crystal	space group	functional	result
C16H15NO8	P-1	r2SCAN+rVV10	average Bader charge of C 0.42 e; average Bader charge of H 0.28 e; average Bader charge of O -1.23 e; average Bader charge of N -1.21 e
SrZn2Bi2	Fmmm	r2SCAN+rVV10	average Bader charge of Sr 1.43 e; average Bader charge of Zn -0.08 e; average Bader charge of Bi -0.63 e